- tetragonal SmPd2Al2 (P4/nmm, no. 129), temperature: melting, phases: both: ab initio molecular dynamics (r2SCAN, at a learned potential's melting point) volume of the crystal at the calculated melting point, by ab initio dynamics 19.82 Å³ per atom